First-principles data

Cr4SnS8 (space group No. 216) | LDA | net magnetization 0.90 μB per atom
SrCa3Rh (space group No. 2) | PBEsol | Debye temperature derived from elastic moduli 202.2 K
Au3Zn (space group No. 187), (11-20) face, 5.8 Å film | HSEsol | work function φ 4.79 eV
ordered CdS0.125Se0.875 (space group No. 156), neutral vacancy on the Cd sublattice (site 8 of 8), 48-atom cell | r2SCAN | mean radial displacement of the defect's first coordination shell (positive outward) -0.022 Å | maximum host-atom displacement Δr_max 0.261 Å